First-principles data

At the r²SCAN+rVV10 level, In3AlSb4 in I-42m shows a ΔHf of -0.21 eV per atom.
At the r²SCAN level, orthorhombic Co1 Cr2 Ru1 in Pmmm shows a chromium 3d density of states at the Fermi energy per eV per chromium atom of 1.10, a cobalt 3d density of states at the Fermi energy per eV per cobalt atom of 0.86 and a ruthenium 4d density of states at the Fermi energy per eV per ruthenium atom of 1.59.